Calculated properties

We ran LDA on BClBrI (P21/m) (at a pressure of 1 GPa) and found that its computed bandgap is 3.01 eV.

When Ni2YMgP2 (P-3m1) is calculated with optB88-vdW, the electronic density of states near the Fermi level (within about 0.2 eV) is 0.412 states/eV per atom.